Simulation summary

r2SCAN meta-GGA run on Sc4Sn3 (space group I-43d) finished: solar absorptivity of the opaque material = 48 %, daylight transmittance of a 10 nm film = 27 %, mean interband ε″ (800–2500 nm) = 33
r2SCAN meta-GGA run on orthorhombic WCr2B4 (space group Immm) finished: reflectivity for light of wavelength 450 nm = 48 %, reflectivity for light of wavelength 550 nm = 56 %, reflectivity for light of wavelength 633 nm = 59 %, reflectivity for light of wavelength 650 nm = 60 %
r2SCAN meta-GGA run on cubic HfCoPtZn (space group F-43m) finished: mean atomic volume = 15.1 Å3/atom
r2SCAN meta-GGA run on monoclinic La4RuAl (space group C2/c) finished: E_form = -0.28 eV per atom
r2SCAN meta-GGA run on tetragonal Mn2FeAl (space group P4mm) finished: mean Bader charge on manganese atoms = -0.07 e, mean Bader charge on iron atoms = -0.55 e, mean Bader charge on aluminum atoms = 0.68 e
r2SCAN meta-GGA run on hexagonal strontia (space group P63/mmc) finished: Bader volume averaged over Sr sites = 19.3 Å^3, Bader volume averaged over O sites = 21.4 Å^3
r2SCAN meta-GGA run on Ba2Sn3Ge (space group Pmm2) finished: E_form = -0.58 eV per atom
r2SCAN meta-GGA run on triclinic Cu3O3F (space group P-1) finished: G = 33.7 GPa, elastic modulus = 91.4 GPa, transverse contraction ratio = 0.36, theoretical density = 5.85 g/cm³, B = 95.5 GPa, universal anisotropy = 5.3
r2SCAN meta-GGA run on triclinic Tl2Te3O7 (space group P-1) finished: energy above hull (E_hull) = 0.0 meV/atom, cohesive energy of the solid = 3.61 eV per atom, theoretical density = 6.77 g/cm³, E_form (SOC) = -1.001 eV per atom
r2SCAN+rVV10 run on rhombohedral NaInBr3 (space group R3) finished: ab-plane effective electron mass = 1.4 m₀, electron m* (∥ c) = 1.4 m₀
r2SCAN+rVV10 shifted to the HSE06 gap run on Cs2AuNbS4 (space group Fddd) finished: calculated onset energy in excess of the band gap Eg = 0.18 eV, photon energy hν at the 10 per micron onset of direct absorption = 3.20 eV, direct contribution to the absorption coefficient at 589 nm = 0.00 per μm, ideal solar cell efficiency for a 0.5 μm thick absorber with direct absorption only = 7.7 %
r2SCAN+rVV10 run on triclinic BaAu2SnSeS3 (space group P1) finished: n(Sn 5p) per atom summed over filled states = 2.0, n(Se 4p) per atom summed over filled states = 4.7, occupied Se 4p band center relative to the valence band maximum = -3.17 eV, n(S 3p) per atom summed over filled states = 4.8, occupied S 3p band center relative to the valence band maximum = -3.44 eV
r2SCAN meta-GGA run on orthorhombic ErMgInS4 (space group Imma) finished: distance between the nearest indium and sulfur atoms = 2.48 Å, distance between the nearest magnesium and sulfur atoms = 2.61 Å, distance between the nearest erbium and sulfur atoms = 2.69 Å
r2SCAN+rVV10 run on monoclinic C6H4BrNO2Pb (space group C2/c) finished: conduction-band effective mass = 10.00 m₀
r2SCAN meta-GGA run on orthorhombic CaIn2 (space group Imma) finished: Fermi-level DOS projected onto Ca 3d orbitals (per eV per Ca atom) = 0.32, Fermi-level DOS projected onto In 5s orbitals (per eV per In atom) = 0.072, Fermi-level DOS projected onto In 5p orbitals (per eV per In atom) = 0.25
r2SCAN meta-GGA run on monoclinic MgPd2Zn3 (space group C2/m) finished: unscreened free-electron (Drude) plasma energy = 5.82 eV, minimum principal-axis bare plasma energy ħω_p,min = 5.08 eV, localised surface plasmon Q factor (−ε1/ε2) for 633 nm light = 1.2, solar absorptivity of the opaque material = 25 %, daylight transmittance of a 10 nm film = 35 %, hyperbolic bandwidth = 0.00 eV